{"formula": "Pd3CuAu4", "sg": "C2/m", "xc": "r²SCAN", "σ_abs/V for a small spherical nanoparticle in water at λ = 400–700 nm [μm²/μm³]": 20, "σ_abs/V for a small spherical nanoparticle in water at λ = 700–1350 nm [μm²/μm³]": 5.4}
{"formula": "C10H14F3NO3S", "sg": "P21", "xc": "r2SCAN+rVV10", "electric field gradient Vzz at N [×10²¹ V/m²]": -11.1, "EFG asymmetry parameter η at the N site": 0.28, "N NQCC (absolute value) [MHz]": 5.50, "highest pure quadrupole resonance frequency of nitrogen [MHz]": 4.51, "electric field gradient Vzz at S [×10²¹ V/m²]": -21.6, "EFG asymmetry parameter η at the S site": 0.48}
{"formula": "norsethite barium magnesium carbonate", "sg": "R-3c", "xc": "r²SCAN", "electric field gradient Vzz at Ba [×10²¹ V/m²]": 2.75, "EFG asymmetry parameter η at the Ba site": 0.00, "Ba NQCC (absolute value) [MHz]": 15.7, "highest pure quadrupole resonance frequency of barium [MHz]": 7.83, "electric field gradient Vzz at Mg [×10²¹ V/m²]": 0.163, "EFG asymmetry parameter η at the Mg site": 0.00}
{"formula": "LaPdAu2", "sg": "Cmcm", "xc": "r²SCAN", "N_5d(EF) of La in states/(eV·La atom)": 0.51, "N_4f(EF) of La in states/(eV·La atom)": 0.072, "N_4d(EF) of Pd in states/(eV·Pd atom)": 0.14, "N_5d(EF) of Au in states/(eV·Au atom)": 0.050}
{"formula": "Sr3ScHf2As6", "sg": "C2/m", "xc": "r2SCAN+rVV10", "Re εr at 633 nm wavelength": 6.2, "optical dielectric constant (imaginary part, 633 nm)": 12}
{"formula": "PuSbO4(OH)2", "sg": "P-1", "xc": "r²SCAN", "shortest O–H distance [Å]": 0.98, "shortest Sb–O distance [Å]": 1.96, "shortest Pu–O distance [Å]": 2.06}
{"formula": "SrMg2MnN4", "sg": "Pmn21", "xc": "r²SCAN", "average Bader charge of Sr [e]": 1.50, "average Bader charge of Mg [e]": 1.69, "average Bader charge of Mn [e]": 1.65, "average Bader charge of N [e]": -1.63}
{"formula": "Cu3Ga3SiSe8", "sg": "P-4", "xc": "r2SCAN with spin–orbit coupling", "spin-orbit split-off energy [eV]": 0.13, "valence-band spin splitting [meV]": 0.00, "α (VB spin splitting) [eV Å]": 0.10, "spin splitting of the conduction band [meV]": 0.00}